Rh(111) with 4.0×10¹⁴ cm⁻² F adsorbed on the terrace, etch step *RhF3 + *F → RhF4(g) (the Rh is an adatom, and takes F from the terrace), 0.99 nm² cell
functional: transition-state theory on rev-vdW-DF2//r²SCAN+rVV10
remark: not checked against measurements; a higher saddle may lie on the way; its electronic state is in doubt; r2SCAN+rVV10's magnetism here may be an artefact; the products lie above the transition state
log10(k/s⁻¹) for barrier crossing at 25 °C: 6.1
log10(k/s⁻¹) for barrier crossing at 250 °C: 8.9
log10(k/s⁻¹) for barrier crossing at 600 °C: 10.4

gaseous SeO, name: selenium monoxide
functional: PBE0-D3(BJ)//ωB97X-D3(BJ)
remark: not checked against measurements
vertical ionisation energy (VIE): 10.23 eV
adiabatic IP: 10.14 eV
EA_v: 1.25 eV
vertical electron detachment energy of the anion: 1.51 eV

HfSiO4 [I41/amd], vacancy of Hf next to interstitial H, charge 0, spin 1/2, about C1 symmetry, nucleus: Hf with 8 O at 1.99 to 2.40 Å, 2.4 Å from the atom with the most spin
functional: DD-PBE0 on HSE06 geometries
remark: this charge is never the stable one
atomic spin population (Voronoi partitioning): -0.007 electrons

loss of Cl⁻ from WCl₃(NH₂) on gas-phase electron attachment to leave neutral WCl₂(NH₂)
functional: PBE0-D3(BJ)//ωB97X-D3(BJ)
remark: not checked against measurements
thermodynamic threshold (T = 0 K): 0.24 eV

MoO(OH)Cl₂* → MoO₂Cl₂* + H* on the Si-terminated tetragonal MoSi₂(112) surface
functional: r²SCAN+rVV10//rev-vdW-DF2
remark: the same calculation in rev-vdW-DF2 missed its lab check
activation barrier relative to the adsorbed reactant: 1.37 eV

cubic zinc selenide, Ta interstitial defect
functional: HSE06
remark: a lower state may be missing; this method missed its lab check on levels
E_ZPL (electron capture, initial charge +3): 2.02 eV
Franck-Condon shift d_FC for capture of an electron by a center of charge +3: 0.22 eV
average phonon energy for electron capture in charge state +3: 24 meV
lower limit of the Huang-Rhys parameter for electron capture at q = +3: 9.3
classical NMP barrier (e⁻ capture, initial charge state +3): 3.65 eV
luminescence band maximum for radiative capture of an electron by the defect with charge +3: 1.80 eV

gas-phase reaction SnMe3(NHiPr) → SnHMe3 + HN=CMe2
functional: transition-state theory on CCSD(T)//PBE0-D3(BJ)
remark: not checked against measurements
log10[k∞(200 °C)/s⁻¹]: -13.6
log10[k∞(300 °C)/s⁻¹]: -8.9
log10[k∞(400 °C)/s⁻¹]: -5.5

non-crystalline InGaZnO₄ formed by cooling at 270 kelvin per picosecond, O atom (bonded to 2 In and 1 Zn; to 2 In and 2 Zn without the defect; 2.90 Å from the defect) at interstitial H (charge +1; as a hydroxyl; nearest metals In at 2.7 Å, Zn at 2.8 Å, In at 2.8 Å, In at 3.1 Å and In at 3.1 Å)
functional: HSE06 on r²SCAN geometries
remark: such values missed their lab check; a learned potential made the glass; includes a lasting rearrangement of the glass
¹⁷O quadrupolar coupling constant C_Q: 3.75 MHz

clean GaN (101̄0), neutral Be atom on Ga's site, 1.32 nm² cell
functional: rev-vdW-DF2//r²SCAN+rVV10
remark: r2SCAN+rVV10 missed its lab check; a carrier lies partly on the slab's underside; may include the trapping of the dopant's carrier
surface segregation energy from the 6th atomic layer, negative if favorable: -1.20 eV
E_seg(6→2), negative = favourable: -0.19 eV
total-energy difference E_3rd layer − E_6th layer: -0.29 eV
E(layer 4) − E(layer 6): -0.03 eV

2H-tungsten diselenide, Au-for-W substitution, with the pure elements as reservoirs
functional: rev-vdW-DF2 with HSE06 band edges
remark: not checked against measurements
E_form (E_F at midgap): 5.16 eV
lowest-formation-energy charge state at midgap: 0.00 e

SiCl₃F* → SiCl₂F* + Cl* on the Si-terminated NbSi₂(101̄2) surface
functional: harmonic transition-state theory on RPBE//rev-vdW-DF2
log10(k_rev/s⁻¹) at 300 °C, per site at unit coverages: 1.4
log10 of the reaction probability per gas-surface collision at 300 °C: -12.5

Ti_Si defect 2.5 Å beneath the Ni/Si-terminated (111) surface of NiSi, axes b < a < c
functional: rev-vdW-DF2
height h of Ti above the top atoms of the bare surface: -2.06 Å
Δr(Ti) relative to the lattice site: 0.46 Å
Ti–Ni nearest-neighbour distance: 2.32 Å
Ti–Si nearest-neighbour distance: 2.78 Å
AIM atomic charge q_Ti: 1.31 e
greatest distance moved by a host atom: 0.57 Å